free-standing HfO2 slab (parent phase: monoclinic P21/c, orientation: (110), cation layers: 8), 3 added O (peroxo) per side per 38 Å² cell by one-shot HSE06 on r2SCAN+rVV10 orbitals and geometries (remark: not checked against measurements; the k-mesh can miss a band edge) => mean IE of the two faces 7.92 eV, electron affinity averaged over both surfaces 2.79 eV, calculated bandgap (counting any surface states) 5.13 eV